AgInY4 (space group P4/mmm), copper-for-silver substitution (Cu_Ag), on 1 of 4 sublattice sites
functional: r2SCAN meta-GGA
density of states N(E) averaged over approximately EF ± 0.4 eV: 1.127 states/eV per atom

BiInN2Sc4 (space group P-6m2), neutral scandium-site vacancy (V_Sc) (site 1 of 2), 32-site supercell
functional: HSE06 hybrid DFT
density of states N(E) averaged over approximately EF ± 0.4 eV: 0.383 states/eV per atom

As2CoLa (space group C2/m)
functional: r2SCAN meta-GGA
density of states N(E) averaged over approximately EF ± 0.4 eV: 0.549 states/eV per atom
near-EF spin polarization: 6.52 %
largest local spin magnetic moment μ_spin: 0.886 Bohr magnetons

AsGa6N3P2 (space group Pm), boron-for-gallium substitution (B_Ga) (site 4 of 6), on 1 of 12 sublattice sites
functional: DFT (PBEsol)
density of states N(E) averaged over approximately EF ± 0.4 eV: 0.048 states/eV per atom

Ba2CoZnN (space group P4/mmm), Ga substituting for Co, 1 in 6
functional: optB88-vdW
density of states N(E) averaged over approximately EF ± 0.4 eV: 0.646 states/eV per atom

La4PdRh (space group P4/mcc)
functional: DFT (PBEsol)
density of states N(E) averaged over approximately EF ± 0.4 eV: 1.238 states/eV per atom
G_VRH: 6.38 GPa
Young's modulus E in the Hill approximation: 18.36 GPa
C11: 77.02 GPa
C12: 70.10 GPa
C13: 40.79 GPa

AsCu4La2P2 (space group C2221)
functional: DFT (PBEsol)
density of states N(E) averaged over approximately EF ± 0.4 eV: 0.456 states/eV per atom
energy of mixing ΔE_mix (reference states: La2Cu4P3 and La2Cu4As3, both in space group I-4m2): -8.111 meV atom⁻¹

RuSi2V5 (space group P-4m2), neutral vanadium-site vacancy (v_V) (site 2 of 2), 32-site supercell
functional: HISS
density of states N(E) averaged over approximately EF ± 0.4 eV: 0.398 states/eV per atom

Hf2ZrTiTe8, neutral Te vacancy (next to 2 Hf and 1 Ti) in a sheet, 36-atom cell
functional: r2SCAN meta-GGA
density of states N(E) averaged over approximately EF ± 0.4 eV: 0.411 states/eV per atom

Mg5Sc3 (space group Cmmm), tantalum-for-scandium substitution (Ta_Sc) (14-fold site), on 1 of 12 sublattice sites
functional: r2SCAN+rVV10
density of states N(E) averaged over approximately EF ± 0.4 eV: 0.763 states/eV per atom

ScCuB (space group Cmcm), neutral B vacancy, 30-atom cell
functional: r2SCAN+rVV10
density of states N(E) averaged over approximately EF ± 0.4 eV: 0.376 states/eV per atom

CNb3Sn (space group Cmcm)
functional: DFT (PBEsol)
density of states N(E) averaged over approximately EF ± 0.4 eV: 0.588 states/eV per atom

AgCu8In3 (space group P3m1), tin-for-indium substitution (Sn_In) (next to 3 Ag, 12 Cu and 1 In), on 1 of 9 sublattice sites
functional: DFT (PBEsol)
density of states N(E) averaged over approximately EF ± 0.4 eV: 0.300 states/eV per atom

Co3CuNi4 (space group P4mm), rhodium-for-cobalt substitution (Rh_Co) (next to 8 Co and 4 Cu), Rh doping level: 16.7%
functional: DFT (PBEsol)
density of states N(E) averaged over approximately EF ± 0.4 eV: 1.236 states/eV per atom
near-EF spin polarization: -55.56 %
total spin magnetic moment of the cell: 13.56 Bohr magnetons
largest local spin magnetic moment μ_spin: 1.713 Bohr magnetons

CoIrTa (space group P63/mmc), niobium-for-tantalum substitution (Nb_Ta), Nb doping level: 16.7%
functional: r2SCAN meta-GGA
density of states N(E) averaged over approximately EF ± 0.4 eV: 0.645 states/eV per atom

Sr3Rh2Zn (space group R-3c), neutral Zn vacancy, 24-atom cell
functional: HSEsol
density of states N(E) averaged over approximately EF ± 0.4 eV: 0.377 states/eV per atom

ordered CaCuP0.5As0.5 (space group P-6m2), neutral phosphorus-site vacancy (V_P), 24-site supercell
functional: r2SCAN meta-GGA
remark: doubtful
density of states N(E) averaged over approximately EF ± 0.4 eV: 0.239 states/eV per atom

Al3SiSr (space group I4mm)
functional: r2SCAN meta-GGA
density of states N(E) averaged over approximately EF ± 0.4 eV: 0.346 states/eV per atom

WMo2VSe8 (space group Pmm2), neutral W-on-Se antisite (next to 2 Mo and 1 V), 24-atom cell
functional: rVV10
density of states N(E) averaged over approximately EF ± 0.4 eV: 0.112 states/eV per atom

BiTe3Y4 (space group Cmmm), neutral antisite tellurium on the bismuth sublattice (Te_Bi), 32-site supercell
functional: DFT (PBEsol)
density of states N(E) averaged over approximately EF ± 0.4 eV: 0.530 states/eV per atom

Al5Ni2Pt2Ru (space group P4mm), tin-for-aluminum substitution (Sn_Al) (site 2 of 5), Sn doping level: 10%
functional: v2-sregTM
density of states N(E) averaged over approximately EF ± 0.4 eV: 0.388 states/eV per atom

TaSn2 (space group I4/mcm)
functional: HSEsol
density of states N(E) averaged over approximately EF ± 0.4 eV: 0.465 states/eV per atom

Ga5IrU (space group P4/mmm), neutral iridium-site vacancy (V_Ir), 28-site supercell
functional: DFT (PBEsol)
remark: doubtful: the cells may be in different spin or electronic states, so their differences needn't come from the stated change
density of states N(E) averaged over approximately EF ± 0.4 eV: 0.798 states/eV per atom
total spin magnetic moment of the cell: 0.253 Bohr magnetons

Ga2Mg (space group I4/mmm), aluminum-for-magnesium substitution (Al_Mg), on 1 of 9 sublattice sites
functional: DFT-LDA
remark: doubtful
density of states N(E) averaged over approximately EF ± 0.4 eV: 0.386 states/eV per atom

Ga3Pd2RhY3 (space group P-62m)
functional: optPBE-vdW
density of states N(E) averaged over approximately EF ± 0.4 eV: 0.696 states/eV per atom

Hg2Nb3 (space group I4/mmm)
functional: r2SCAN+SOC
density of states N(E) averaged over approximately EF ± 0.4 eV: 0.586 states/eV per atom

SnTi3 (space group Pm-3m), cerium-for-titanium substitution (Ce_Ti), on 1 of 24 sublattice sites
functional: r2SCAN+SOC
density of states N(E) averaged over approximately EF ± 0.4 eV: 1.281 states/eV per atom

BiLa3Sn4 (space group I4/mcm), neutral antisite tin on the bismuth sublattice (Sn_Bi), 32-site supercell
functional: HSE03
density of states N(E) averaged over approximately EF ± 0.4 eV: 0.480 states/eV per atom

AgCRuY2 (space group P4/mmm), lanthanum-for-yttrium substitution (La_Y), on 1 of 12 sublattice sites
functional: r2SCAN meta-GGA
density of states N(E) averaged over approximately EF ± 0.4 eV: 0.436 states/eV per atom

MoBr2Cl2 (space group C2/m)
functional: vdW-DF
density of states N(E) averaged over approximately EF ± 0.4 eV: 0.467 states/eV per atom
near-EF spin polarization: 58.14 %
largest local spin magnetic moment μ_spin: 0.768 Bohr magnetons
energy of mixing ΔE_mix (reference states: MoBr4 and MoCl4, both in space group C2/m): -8.156 meV atom⁻¹

C5FTi6 (space group C2/m), neutral titanium-site vacancy (V_Ti) (site 1 of 2), 36-site supercell
functional: HSE06 hybrid DFT
density of states N(E) averaged over approximately EF ± 0.4 eV: 0.203 states/eV per atom

MoSe5Te3VW2 (space group Pm)
functional: DFT-LDA
density of states N(E) averaged over approximately EF ± 0.4 eV: 0.412 states/eV per atom